CoNi3Ge2Si2 (Pm) | RPBE | calculated VBM–CBM gap 0.00 eV
Ge2SnN4 (Pm) | PBEsol | calculated VBM–CBM gap 1.09 eV
PbCdS2O6 (Pm) | r2SCAN | calculated VBM–CBM gap 3.16 eV
AlBP2(1 0 0) surface (C2/m), thickness t = 11.7 Å | PBE+D3 | calculated VBM–CBM gap 0.00 eV
ordered Sn0.5Si0.5S2 (I-4) | PBE | calculated VBM–CBM gap 2.23 eV
ZrO2 (P42/nmc), (101) surface, 14.7 Å film | HSE06 | calculated VBM–CBM gap 5.28 eV [expt.: bulk ZrO2 (tetragonal, P42/nmc): band gap 5.8 eV]
ordered Hf0.5Zr0.5O2(1 0 0) surface (Cmmm), thickness t = 13.7 Å | HSE06@PBE | calculated VBM–CBM gap 5.63 eV
SnF2(0 0 1) surface (P41212), thickness t = 8.5 Å | PBE | calculated VBM–CBM gap 3.94 eV